Computed values

W2Cr3Mo [Amm2]
functional: RPA@r2SCAN
enthalpy of mixing ΔH_mix from the I4/mmm end members WCr₂ and WMo₂: 15.66 meV/atom